Computed values

Crystal  Symmetry  Case  Functional  Result
ZnCuLuAs<sub>2</sub>  P3m1, trigonal  neutral copper interstitial, 30-atom cell  GGA-PBEsol  density of states within about 0.4 eV of the Fermi level 0.174 states/eV per atom
IrGe<sub>4</sub>  P3<sub>1</sub>21, trigonal  -  BLYP  density of states within about 0.4 eV of the Fermi level 0.243 states/eV per atom
Al<sub>10</sub>Cu<sub>4</sub>Ru  I4/mmm, tetragonal  neutral interstitial carbon, 30-atom cell  GGA-PBEsol  density of states within about 0.4 eV of the Fermi level 0.296 states/eV per atom
Ag<sub>2</sub>Pd<sub>9</sub>Fe  P4/mmm, tetragonal  neutral antisite palladium on the silver sublattice, 24-atom cell  r²SCAN+rVV10  density of states within about 0.4 eV of the Fermi level 0.892 states/eV per atom; spin polarisation near the Fermi level -26.35 %; net spin moment of the cell 12.01 μB; largest spin moment on one atom 3.622 μB